Computed values

When InGaPSb (P222<sub>1</sub>, no. 17) (at the lattice parameters of InAlPSb) is calculated with PBEsol, the polycrystalline shear modulus in the Voigt-Reuss-Hill approximation is 29.85 GPa, the Young's modulus (Voigt–Reuss–Hill average) is 76.09 GPa, the Voigt-Reuss-Hill Poisson ratio ν<sub>VRH</sub> is 0.275, the longitudinal acoustic velocity (polycrystalline average) is 4.303 km/s, the aggregate shear-wave velocity V<sub>S</sub> is 2.398 km/s and the θ<sub>D</sub>^el is 265.1 K.
When W<sub>6</sub>Os<sub>7</sub> (R-3m, no. 166) is calculated with PET-OMat-S (machine-learned potential), the polycrystalline shear modulus in the Voigt-Reuss-Hill approximation is 97.61 GPa, the Young's modulus (Voigt–Reuss–Hill average) is 266.0 GPa, the single-crystal elastic constant C11 is 486.5 GPa, the single-crystal elastic constant C12 is 263.5 GPa, the single-crystal elastic constant C13 is 221.5 GPa and the single-crystal elastic constant C33 is 517.1 GPa.
When AgZn2GaSe4 (Pm) is calculated with PBEsol, the polycrystalline shear modulus in the Voigt-Reuss-Hill approximation is 20.68 GPa, the Young's modulus (Voigt–Reuss–Hill average) is 55.65 GPa, the Voigt-Reuss-Hill Poisson ratio ν<sub>VRH</sub> is 0.345, the longitudinal acoustic velocity (polycrystalline average) is 3.986 km/s, the aggregate shear-wave velocity V<sub>S</sub> is 1.938 km/s and the θ<sub>D</sub>^el is 226.3 K.
When RbKCdO<sub>2</sub> (I4mm, no. 107) is calculated with MACE-MPA-0+D3(BJ) (machine-learned potential), the polycrystalline shear modulus in the Voigt-Reuss-Hill approximation is 11.94 GPa, the Young's modulus (Voigt–Reuss–Hill average) is 31.50 GPa, the single-crystal elastic constant C11 is 39.18 GPa, the single-crystal elastic constant C12 is 17.08 GPa, the single-crystal elastic constant C13 is 20.98 GPa and the single-crystal elastic constant C33 is 80.73 GPa.